Calculated properties

LAK on r2SCAN geometries predicts that a Zn atom (neighbours O at 1.96, 2.01, 2.02 and 2.03 Å; nearest metal Zn at 2.80 Å; 5.07 Å from the defect) at an O vacancy holding one H (charge 0; as H on metal; the missing O was bonded to 1 In, 1 Ga and 1 Zn; nearest metals In at 1.8 Å, Zn at 2.0 Å, Ga at 2.3 Å, In at 3.7 Å and Zn at 4.1 Å) in low-density amorphous structure of InGaZnO4 at 4.75 grams per cubic centimetre (remark: not checked against measurements; a learned potential made the glass; the isotropic part lacks core polarization; this form is never the stable one in HSE06) has a zinc-67 isotropic hyperfine constant of 9.1 MHz, a ⁶⁷Zn hyperfine principal value (smallest in magnitude) of 8.2 MHz, a ⁶⁷Zn hyperfine principal value (intermediate in magnitude) of 8.5 MHz and a ⁶⁷Zn hyperfine principal value (largest in magnitude) of 10.6 MHz.
LAK on r2SCAN geometries gives a Zn atom (neighbours O at 1.93, 1.95, 1.97 and 2.07 Å; nearest metal Zn at 2.77 Å; 2.82 Å from the defect) at an O vacancy (charge +1; the missing O was bonded to 1 Ga and 2 Zn; nearest metals Zn at 1.7 Å, Zn at 1.8 Å, Ga at 2.5 Å, Zn at 2.7 Å and Zn at 2.8 Å) in amorphous ternary oxide containing gallium and zinc in a mole ratio of 1 to 5 (remark: not checked against measurements; a learned potential made the glass; the isotropic part lacks core polarization; this form is never the stable one in HSE06) a zinc-67 isotropic hyperfine constant of -15.7 MHz, a ⁶⁷Zn hyperfine principal value (smallest in magnitude) of -13.4 MHz, a ⁶⁷Zn hyperfine principal value (intermediate in magnitude) of -15.8 MHz and a ⁶⁷Zn hyperfine principal value (largest in magnitude) of -18.0 MHz.
HSE06 on r2SCAN geometries predicts that a Zn atom (neighbours O at 1.97, 1.98 and 2.01 Å; nearest metal Zn at 2.74 Å; 1.86 Å from the defect) with the most spin in its sphere at an O vacancy (charge +1; the missing O was bonded to 1 In, 1 Ga and 2 Zn; nearest metals Zn at 1.9 Å, Zn at 1.9 Å, In at 2.2 Å, Ga at 2.9 Å and Ga at 3.6 Å) in amorphous In-Ga-Zn-O (In:Ga:Zn = 1:1:2) (remark: not checked against measurements; a learned potential made the glass; it may ionize in a larger cell; the isotropic part lacks core polarization; this form is never the stable one in HSE06) has a zinc-67 isotropic hyperfine constant of 254 MHz, a ⁶⁷Zn hyperfine principal value (smallest in magnitude) of 244 MHz, a ⁶⁷Zn hyperfine principal value (intermediate in magnitude) of 247 MHz and a ⁶⁷Zn hyperfine principal value (largest in magnitude) of 273 MHz.
HSE06 on r2SCAN geometries predicts that a Zn atom (neighbours O at 1.93, 1.94 and 1.97 Å; nearest metal Ga at 3.09 Å; 1.9 Å from the defect) at an O vacancy (charge +1; the missing O was bonded to 2 Ga and 1 Zn; nearest metals Ga at 1.9 Å, Zn at 1.9 Å, Ga at 2.5 Å, Zn at 3.0 Å and Ga at 3.4 Å) in amorphous Ga-Zn oxide (Ga:Zn = 1:1) (remark: not checked against measurements; a learned potential made the glass; the isotropic part lacks core polarization; this form is never the stable one in HSE06) has a zinc-67 isotropic hyperfine constant of 105 MHz, a ⁶⁷Zn hyperfine principal value (smallest in magnitude) of 97.0 MHz, a ⁶⁷Zn hyperfine principal value (intermediate in magnitude) of 99.0 MHz and a ⁶⁷Zn hyperfine principal value (largest in magnitude) of 119 MHz.
LAK on r2SCAN geometries gives a Zn atom (neighbours O at 1.85, 1.88 and 1.92 Å; nearest metal Zn at 2.89 Å; 4.51 Å from the defect) at an O vacancy (charge +1; the missing O was bonded to 2 Ga and 1 Zn; nearest metals Ga at 1.7 Å, Ga at 1.7 Å, Zn at 2.0 Å, Zn at 3.1 Å and Zn at 3.5 Å) in amorphous In-Ga-Zn-O (In:Ga:Zn = 1:3:6) (remark: not checked against measurements; a learned potential made the glass; the isotropic part lacks core polarization; this form is never the stable one in HSE06) a zinc-67 isotropic hyperfine constant of 14.9 MHz, a ⁶⁷Zn hyperfine principal value (smallest in magnitude) of 14.1 MHz, a ⁶⁷Zn hyperfine principal value (intermediate in magnitude) of 14.6 MHz and a ⁶⁷Zn hyperfine principal value (largest in magnitude) of 16.2 MHz.
LAK on r2SCAN geometries gives a Zn atom (neighbours O at 1.95, 2.00, 2.01 and 2.03 Å; nearest metal Zn at 2.71 Å; 4.12 Å from the defect) at an O vacancy (charge +1; the missing O was bonded to 1 In and 2 Ga; nearest metals Ga at 1.8 Å, In at 2.1 Å, Ga at 2.6 Å, Ga at 3.4 Å and Ga at 3.7 Å) in amorphous In-Ga-Zn-O (In:Ga:Zn = 2:3:1) (remark: not checked against measurements; a learned potential made the glass; the isotropic part lacks core polarization; this form is never the stable one in HSE06) a zinc-67 isotropic hyperfine constant of 11.4 MHz, a ⁶⁷Zn hyperfine principal value (smallest in magnitude) of 11.1 MHz, a ⁶⁷Zn hyperfine principal value (intermediate in magnitude) of 11.1 MHz and a ⁶⁷Zn hyperfine principal value (largest in magnitude) of 12.0 MHz.
r2SCAN predicts that a Zn atom (neighbours O at 1.94, 2.01, 2.02 and 2.07 Å; H at 1.72 Å; nearest metal Zn at 2.99 Å; 1.72 Å from the defect) at interstitial H (charge 0; as H on metal; nearest metals Zn at 1.7 Å, Zn at 2.4 Å, In at 2.8 Å, In at 3.1 Å and Zn at 3.2 Å) in amorphous ternary oxide containing indium and zinc in a mole ratio of 2 to 1 (remark: a learned potential made the glass; the structure isn't a minimum in HSE06; the isotropic part lacks core polarization; this form is never the stable one in HSE06) has a zinc-67 isotropic hyperfine constant of -29.2 MHz, a ⁶⁷Zn hyperfine principal value (smallest in magnitude) of -10.4 MHz, a ⁶⁷Zn hyperfine principal value (intermediate in magnitude) of -32.4 MHz and a ⁶⁷Zn hyperfine principal value (largest in magnitude) of -44.7 MHz.
r2SCAN gives a Zn atom (neighbours O at 1.94, 2.04, 2.10 and 2.10 Å; nearest metal Ga at 2.81 Å; 3.31 Å from the defect) at an O vacancy holding one H (charge 0; as H on metal; the missing O was bonded to 2 In and 1 Ga; nearest metals Ga at 1.9 Å, In at 2.0 Å, In at 2.3 Å, Ga at 3.3 Å and Zn at 3.4 Å) in amorphous In-Ga-Zn oxide (In:Ga:Zn = 3:2:1) (remark: not checked against measurements; a learned potential made the glass; it may ionize in a larger cell; the isotropic part lacks core polarization; this form is never the stable one in HSE06) a zinc-67 isotropic hyperfine constant of 55.1 MHz, a ⁶⁷Zn hyperfine principal value (smallest in magnitude) of 49.0 MHz, a ⁶⁷Zn hyperfine principal value (intermediate in magnitude) of 50.5 MHz and a ⁶⁷Zn hyperfine principal value (largest in magnitude) of 65.7 MHz.
HSE06 on r2SCAN geometries predicts that a Zn atom (neighbours O at 2.06, 2.06, 2.07, 2.11 and 2.12 Å; H at 2.13 Å; nearest metal Zn at 2.77 Å; 2.13 Å from the defect) at interstitial H (charge 0; as H on metal; nearest metals Zn at 1.7 Å, Zn at 2.1 Å, Zn at 2.8 Å, Zn at 3.0 Å and Zn at 3.1 Å) in amorphous In-Zn oxide (In:Zn = 1:3) (remark: a learned potential made the glass; the structure isn't a minimum in HSE06; the isotropic part lacks core polarization; this form is never the stable one in HSE06) has a zinc-67 isotropic hyperfine constant of -20.4 MHz, a ⁶⁷Zn hyperfine principal value (smallest in magnitude) of -17.2 MHz, a ⁶⁷Zn hyperfine principal value (intermediate in magnitude) of -21.0 MHz and a ⁶⁷Zn hyperfine principal value (largest in magnitude) of -22.9 MHz.
LAK on r2SCAN geometries predicts that a Zn atom (neighbours O at 1.99, 1.99, 1.99 and 2.01 Å; nearest metal Zn at 2.86 Å; 3.8 Å from the defect) at an O vacancy (charge +1; the missing O was bonded to 2 Ga and 1 Zn; nearest metals Ga at 1.6 Å, Ga at 1.9 Å, Zn at 2.1 Å, Zn at 3.8 Å and Ga at 3.8 Å) in amorphous In-Ga-Zn-O (In:Ga:Zn = 1:3:2) (remark: not checked against measurements; a learned potential made the glass; the isotropic part lacks core polarization; this form is never the stable one in HSE06) has a zinc-67 isotropic hyperfine constant of 16.6 MHz, a ⁶⁷Zn hyperfine principal value (smallest in magnitude) of 15.0 MHz, a ⁶⁷Zn hyperfine principal value (intermediate in magnitude) of 15.5 MHz and a ⁶⁷Zn hyperfine principal value (largest in magnitude) of 19.2 MHz.
r2SCAN predicts that a Zn atom (neighbours O at 1.91, 1.94, 2.00 and 2.04 Å; nearest metal In at 3.05 Å; 4.03 Å from the defect) at interstitial H (charge 0; as H on metal; nearest metals Zn at 1.9 Å, In at 2.1 Å, In at 2.4 Å, Zn at 2.8 Å and In at 3.3 Å) in amorphous In-Ga-Zn-O (In:Ga:Zn = 3:1:2) (remark: a learned potential made the glass; the structure isn't a minimum in HSE06; the isotropic part lacks core polarization; this form is never the stable one in HSE06) has a zinc-67 isotropic hyperfine constant of -4.6 MHz, a ⁶⁷Zn hyperfine principal value (smallest in magnitude) of -0.8 MHz, a ⁶⁷Zn hyperfine principal value (intermediate in magnitude) of -5.2 MHz and a ⁶⁷Zn hyperfine principal value (largest in magnitude) of -7.7 MHz.
r2SCAN gives a Zn atom (neighbours O at 1.93, 1.95, 1.98 and 2.36 Å; H at 1.78 Å; nearest metal Zn at 2.69 Å; 1.78 Å from the defect) at interstitial H (charge 0; as H on metal; nearest metals Zn at 1.7 Å, Zn at 1.8 Å, Zn at 2.1 Å, Zn at 3.5 Å and Ga at 3.5 Å) in amorphous In-Ga-Zn oxide (In:Ga:Zn = 2:1:3) (remark: a learned potential made the glass; the structure isn't a minimum in HSE06; the isotropic part lacks core polarization; this form is never the stable one in HSE06) a zinc-67 isotropic hyperfine constant of -36.4 MHz, a ⁶⁷Zn hyperfine principal value (smallest in magnitude) of -26.8 MHz, a ⁶⁷Zn hyperfine principal value (intermediate in magnitude) of -36.3 MHz and a ⁶⁷Zn hyperfine principal value (largest in magnitude) of -46.0 MHz.